DFT results

WC gives Rb2AuF (Cmcm) (remark: without LO-TO splitting) a highest phonon wavenumber at q = 0 (without LO–TO splitting) of 245 1/cm.
HSE12s gives Li4ZrS4 (#121) (remark: without LO-TO splitting) a highest phonon wavenumber at q = 0 (without LO–TO splitting) of 465 1/cm.